DFT results

m-ZrO2, Zn-on-Zr substitution, spin-polarized, total moment 2 μB at charge state +2 and 1 μB at charge state +1 by HSE06 (remark: the same atoms are lower as another defect; one charge is never the lowest (negative U); the host itself traps this carrier about as well) -> transition level above valence band (+2/+1) 0.66 eV, transition level below conduction band (+2/+1) 4.63 eV
amorphous In-Ga-Zn oxide (In:Ga:Zn = 2:3:1), In atom (neighbours O at 2.14, 2.16, 2.19, 2.24, 2.29 and 2.56 Å; nearest metal Ga at 2.91 Å), defect-free, quenched sample 5 by HSE06 ΔSCF on r2SCAN geometries (remark: not checked against measurements; a learned potential made the glass) -> core-level In 3d binding-energy shift (relative to its element's mean in the defect-free film) 0.09 eV
corundum (Al2O3), complex of a Ca-on-Al substitution and a Ca-on-Al substitution, charge -1, spin 1/2, about C1 symmetry, nucleus: Ca with 6 O at 2.08 to 2.34 Å, part of the defect, 2.12 Å from the atom with the most spin by DD-PBE0 on HSE06 geometries -> quadrupole coupling eQVzz/h of ⁴³Ca -4.94 MHz, net spin on the atom (in its Voronoi cell) 0.017 electrons
clean Ir(111) surface, surface Ir atom (bonded to 9 Ir, and to Cl and Mo of the adsorbate; 0.1 Å above the adsorbate-free surface's top heavy atom) beside the adsorbed product of the step MoCl4* → MoCl3* + Cl* (earlier: MoCl5 dissociates at its bond to Cl), at a coverage of 0.98/nm² by r2SCAN+rVV10 (remark: the product may have lower forms) -> shortest bond length Ir-Ir 2.67 Å, longest bond length Ir-Ir 2.83 Å, bond length Ir-Cl (to the adsorbate) 2.37 Å, bond length Ir-Mo (to the adsorbate) 3.02 Å
self-trapped holes (a peroxide at charge +2) in amorphous Ga-Zn oxide (Ga:Zn = 1:5), charge +2, as a peroxide ion, with O bonded to Zn at 1.96 Å, Zn at 2.04 Å, Zn at 2.16 Å, and O bonded to Zn at 2.00 Å, Zn at 2.10 Å, Zn at 2.36 Å by r2SCAN (remark: a learned potential made the glass) -> O-O bond length 1.502 Å, highest harmonic wavenumber of the defect's atoms, with the host held 848 cm-1, mean Bader charge of that O -0.71 e
adsorbed Ru(CH3C(CH2)CH3)Cl(CO)3 on the aluminum/ruthenium-terminated (110) surface of RuAl by rev-vdW-DF2 (remark: a ligand is bound by another atom than usual) -> net Bader charge on the adsorbate -2.27 e, work function change on adsorption (one adsorbate per 1.77 nm²) -0.30 eV, highest harmonic wavenumber of the adsorbate 3119 cm-1
adsorbate-free 4H-SiC(11-20) surface, surface Si atom (bonded to 3 C, and to In of the adsorbate; level with the adsorbate-free surface's top heavy atom) beside reacted InMe3 (split into CH3In (on C and Si), CH3 (on Si) and CH3 (on C)), at a coverage of 0.93/nm² by r2SCAN ΔSCF on r2SCAN+rVV10 geometries (remark: its lab check passed, but had no case like this; other products may be lower) -> core-level Si 2p3/2 binding energy (from the vacuum level of the adsorbate-free surface, calibrated to one measured line) 104.83 eV, core-level Si 2p3/2 binding-energy shift (relative to the substrate's own line) -0.70 eV, initial-state part of the Si 2p3/2 shift (relative to the substrate's own line) -0.57 eV, final-state (screening) part of the Si 2p3/2 shift (relative to the substrate's own line) -0.13 eV
Ga on Hf's site near the interface of amorphous HfO2 on amorphous In3GaZn2O8, 1.2 Å into the amorphous HfO2 from interface 2, at a site bonded to 6 O by HISS (remark: one site in one model; shallow levels aren't counted) -> stable charge with the Fermi level at the VBM of amorphous In3GaZn2O8 1 e, stable charge with the Fermi level at the CBM of amorphous In3GaZn2O8 -1 e